Computed values

According to r²SCAN, Sc5ZrAg4 in P4/mmm has a calculated energy band gap of 0.00 eV.
According to HSE06, Sn substituting for Al in MoSi2-type Au2Al in I4/mmm (1 in 16) has a density of electronic states g(E) within roughly 0.4 eV on either side of the Fermi level of 0.192 states/eV per atom.
According to PET-OMAD-S (machine-learned potential), neutral Va_In (next to 6 In and 6 Sn) in In7Sn2 in P-31m (In-rich environment, 27 atoms per supercell) has a ΔEf of 0.43 eV.
According to HSE06, Se_P in Sc2PAs in R-3m (1 out of 13) (remark: doubtful) has a ΔE_sub of -1.02 eV.